{"compound": "Ca3ZnAl4O10", "space_group": "Pca2_1, no. 29", "method": "G₀W₀@r2SCAN (with r2SCAN's spin-orbit coupling added)", "calculated lowest direct G₀W₀ quasiparticle gap including SOC [eV]": 6.51, "calculated ΔEg (direct minus fundamental, SOC-corrected G0W0) [eV]": 0.03}
{"compound": "Cd2SnSiAs4", "space_group": "I-4, no. 82", "method": "G₀W₀@r2SCAN (with r2SCAN's spin-orbit coupling added)", "calculated lowest direct G₀W₀ quasiparticle gap including SOC [eV]": 0.83, "calculated ΔEg (direct minus fundamental, SOC-corrected G0W0) [eV]": 0.00}
{"compound": "PbTiO4", "space_group": "I4_1md, no. 109", "method": "G₀W₀@r2SCAN (with r2SCAN's spin-orbit coupling added)", "calculated lowest direct G₀W₀ quasiparticle gap including SOC [eV]": 2.42, "calculated ΔEg (direct minus fundamental, SOC-corrected G0W0) [eV]": 0.00}
{"compound": "antifluorite Rb2Te", "method": "G₀W₀@r2SCAN (with r2SCAN's spin-orbit coupling added)", "calculated lowest direct G₀W₀ quasiparticle gap including SOC [eV]": 3.64, "calculated ΔEg (direct minus fundamental, SOC-corrected G0W0) [eV]": 0.15}
{"compound": "KInTe2", "space_group": "I4/mcm, no. 140", "method": "G₀W₀@r2SCAN (with r2SCAN's spin-orbit coupling added)", "calculated lowest direct G₀W₀ quasiparticle gap including SOC [eV]": 2.40, "calculated ΔEg (direct minus fundamental, SOC-corrected G0W0) [eV]": 0.36}
{"compound": "Ca6Sn2O", "space_group": "Fm-3m, no. 225", "method": "G₀W₀@r2SCAN (with r2SCAN's spin-orbit coupling added)", "calculated lowest direct G₀W₀ quasiparticle gap including SOC [eV]": 0.94, "calculated ΔEg (direct minus fundamental, SOC-corrected G0W0) [eV]": 0.13}
{"compound": "AgZnGaS3", "space_group": "I-42d, no. 122", "method": "G₀W₀@r2SCAN (with r2SCAN's spin-orbit coupling added)", "calculated lowest direct G₀W₀ quasiparticle gap including SOC [eV]": 2.54, "calculated ΔEg (direct minus fundamental, SOC-corrected G0W0) [eV]": 0.00}
{"compound": "BaGa2GeS6", "space_group": "P1, no. 1", "method": "G₀W₀@r2SCAN (with r2SCAN's spin-orbit coupling added)", "calculated lowest direct G₀W₀ quasiparticle gap including SOC [eV]": 4.38, "calculated ΔEg (direct minus fundamental, SOC-corrected G0W0) [eV]": 0.00}
{"compound": "MgZn2Se3", "space_group": "Cc", "method": "G₀W₀@r2SCAN (with r2SCAN's spin-orbit coupling added)", "calculated lowest direct G₀W₀ quasiparticle gap including SOC [eV]": 3.21, "calculated ΔEg (direct minus fundamental, SOC-corrected G0W0) [eV]": 0.00}
{"compound": "Mg2Zn3SeS4", "space_group": "I-4m2, no. 119", "method": "G₀W₀@r2SCAN (with r2SCAN's spin-orbit coupling added)", "calculated lowest direct G₀W₀ quasiparticle gap including SOC [eV]": 4.01, "calculated ΔEg (direct minus fundamental, SOC-corrected G0W0) [eV]": 0.00}
{"compound": "ZnTc2O8", "space_group": "P-3m1", "method": "G₀W₀@r2SCAN (with r2SCAN's spin-orbit coupling added)", "calculated lowest direct G₀W₀ quasiparticle gap including SOC [eV]": 5.83, "calculated ΔEg (direct minus fundamental, SOC-corrected G0W0) [eV]": 0.04}
{"compound": "ordered W0.5Mo0.5O3", "space_group": "Amm2, no. 38", "method": "G₀W₀@r2SCAN (with r2SCAN's spin-orbit coupling added)", "calculated lowest direct G₀W₀ quasiparticle gap including SOC [eV]": 3.07, "calculated ΔEg (direct minus fundamental, SOC-corrected G0W0) [eV]": 0.14}
{"compound": "Sr5Nb4O15", "space_group": "P-3c1, no. 165", "method": "G₀W₀@r2SCAN (with r2SCAN's spin-orbit coupling added)", "calculated lowest direct G₀W₀ quasiparticle gap including SOC [eV]": 4.78, "calculated ΔEg (direct minus fundamental, SOC-corrected G0W0) [eV]": 0.03}
{"compound": "BaSrTi2O6", "space_group": "I4mm", "method": "G₀W₀@r2SCAN (with r2SCAN's spin-orbit coupling added)", "calculated lowest direct G₀W₀ quasiparticle gap including SOC [eV]": 3.56, "calculated ΔEg (direct minus fundamental, SOC-corrected G0W0) [eV]": 0.00}
{"compound": "ordered Ga0.5Al0.5N", "space_group": "Pna2_1, no. 33", "method": "G₀W₀@r2SCAN (with r2SCAN's spin-orbit coupling added)", "calculated lowest direct G₀W₀ quasiparticle gap including SOC [eV]": 4.94, "calculated ΔEg (direct minus fundamental, SOC-corrected G0W0) [eV]": 0.00}
{"compound": "SrZn2As2", "space_group": "P-3m1, no. 164", "method": "G₀W₀@r2SCAN (with r2SCAN's spin-orbit coupling added)", "calculated lowest direct G₀W₀ quasiparticle gap including SOC [eV]": 1.16, "calculated ΔEg (direct minus fundamental, SOC-corrected G0W0) [eV]": 0.00}